Computed values

formula, symmetry, case, functional, result
AsBaGaRh2(1 0 0) slab, "I4mm, no. 107", 4.2 Å film, r2SCAN meta-GGA, average nearest-neighbor distance 2.565 angstrom; slab thickness between the outermost nuclei 4.226 angstrom; min. internuclear distance 2.357 angstrom
Ba2Ag6In, P-3m1, "(10-11) surface, 8.2 Å film", r2SCAN meta-GGA, average nearest-neighbor distance 2.894 angstrom; slab thickness between the outermost nuclei 7.375 angstrom; min. internuclear distance 2.743 angstrom
CsORb(11-20) slab, "R3m, no. 160", 6.2 Å film, DFT (PBEsol), average nearest-neighbor distance 2.572 angstrom; slab thickness between the outermost nuclei 4.406 angstrom; min. internuclear distance 2.499 angstrom
MnPd4Cu4, -, "(110) film, about 11 Å thick (on the ordered crystal's own axes), with Ag for the outermost Cu", DFT (PBEsol), average nearest-neighbor distance 2.572 angstrom; thickness d from the bottommost to the topmost atom 9.692 angstrom; nearest-neighbor distance between a substituted site and the rest of the film 2.679 angstrom
CN3Ta2V2(11-20) slab, "P3m1, no. 156", 7.8 Å film, r2SCAN meta-GGA, average nearest-neighbor distance 1.912 angstrom; slab thickness between the outermost nuclei 6.730 angstrom; min. internuclear distance 1.822 angstrom
Ni2CuAl2, P3m1, "(11-20) surface, 4.0 Å film", r2SCAN meta-GGA, average nearest-neighbor distance 2.368 angstrom; slab thickness between the outermost nuclei 2.334 angstrom; min. internuclear distance 2.344 angstrom
Rb2BaSn2Se4, C2/m, "(100) surface, 8.1 Å film", r2SCAN meta-GGA, average nearest-neighbor distance 2.986 angstrom; slab thickness between the outermost nuclei 6.614 angstrom; min. internuclear distance 2.734 angstrom
Al2GaHf3NiPd2(0 1 0) slab, "Amm2, no. 38", 6.1 Å film, r2SCAN meta-GGA, average nearest-neighbor distance 2.589 angstrom; slab thickness between the outermost nuclei 4.453 angstrom; min. internuclear distance 2.469 angstrom